Calculated properties

r²SCAN run on FeB₂N₃ (R32), non-spin-polarized (remark: doubtful: it includes the strain energy of another functional's geometry) finished: total energy with respect to the ferromagnetically initialised solution = 176.2 meV per Fe atom
PBEsol+U run on Pb₂FeNbO₆ (Pmm2), non-spin-polarized (remark: doubtful: it includes the strain energy of another functional's geometry) finished: total energy with respect to the ferromagnetically initialised solution = 2189 meV per Fe atom